First-principles data

DFT (PBE) predicts that beta-plumbic oxide (uniaxial [110] strain of -0.8%) has a lattice constant a of 5.057 Å, a lattice constant c of 3.460 Å, a density of 8.980 g/cm³, a mean distance to the nearest neighbour of 2.202 Å, a shortest distance from Pb to its first shell of neighbours of 2.196 Å and a longest distance from Pb to its first shell of neighbours of 2.212 Å. Measurements on unstrained PbO2 (plattnerite, P42/mnm) find a density of 9.64 g/cm³. Measurements on unstrained PbO2 (β, rutile type, P42/mnm) find a = 4.945 Å.

PET-MAD-S 1.6 (machine-learned potential) predicts that TaMo6 (space group Fmmm, orthorhombic) has a shear modulus (Hill average) of 95.91 GPa and a Young's modulus (Hill average) of 243.0 GPa.